Simulation summary

Within rev-vdW-DF2, HfSnPt2S8 [C2/m] (remark: doubtful: it includes the strain energy of another functional's geometry) is found to have a mixing energy relative to HfPtS4 and SnPtS4 in the P2/m structure of 24.96 meV per atom.